First-principles data

Task: estimate the optB88-vdW//rev-vdW-DF2 result for the reaction CH2CCN* → CH2CC* + N* on Al/Cu-terminated θ-CuAl2(101) (remark: the same calculation in rev-vdW-DF2 missed its lab check).
Answer: activation energy (E_a) relative to the adsorbed reactant state 0.68 eV

Task: estimate the r2SCAN+rVV10//rev-vdW-DF2 result for the reaction SiH3CH3* → SiH2CH3* + H* on Si-terminated CoSi2(111) precovered with 5.4 Co per nm² (1.12 nm² cell) (remark: the same calculation in rev-vdW-DF2 missed its lab check on clean surfaces' barriers; may include the slab's own magnetism; an adsorbed state may be short-lived; it may split as it lands; the saddle has no imaginary mode on a rigid slab; the top lies below the separated reactants or products).
Answer: activation energy (E_a) relative to the adsorbed reactant state -0.04 eV

Q: What does RPBE//rev-vdW-DF2 give for the surface reaction cyclo[CH(O)CHCHCHCHCH](ads) → C6H6(ads) + O(ads) on Rh(100)?
A: The activation energy (E_a) relative to the adsorbed reactant state is 0.35 eV.

Task: estimate the RPBE//rev-vdW-DF2 result for HI* → H* + I* on CO-precovered Ru(0001) (9.8 CO/nm²) (surface cell area 1.02 nm²) (remark: the saddle is mainly another motion than the bond's breaking; the reactant is unbound in this method, so this means little).
Answer: activation energy (E_a) relative to the adsorbed reactant state 0.09 eV